First-principles data

Calculations on AlCu in P-1 with DFT (PBEsol) yield a unit-cell parameter a of 4.058 Å, a b-axis length of 6.313 Å and a cell parameter along the c axis of 6.328 Å.
Calculations on the monoclinic In4O3Te3(010) surface in Cm, monoclinic (8.3 Å thick film) with PET-MAD-S 1.6 (machine-learned potential) yield a surface energy γ of 0.38 J/m2.